Simulation summary

crystal & case & method & remark & ¹⁷O quadrupolar coupling constant C_Q [MHz] & asymmetry parameter η of the electric field gradient tensor \\
\hline
amorphous InGaZnO4 quenched at 270 K/ps & O atom (bonded to 1 In, 1 Ga and 1 Zn; 3.26 Å from the defect) at an O vacancy (charge 0; the missing O was bonded to 2 In and 1 Zn; nearest metals Zn at 1.7 Å, In at 1.9 Å, In at 2.4 Å, Zn at 2.9 Å and Zn at 3.1 Å) & r2SCAN & such values missed their lab check; a learned potential made the glass & 5.89 & 0.31 \\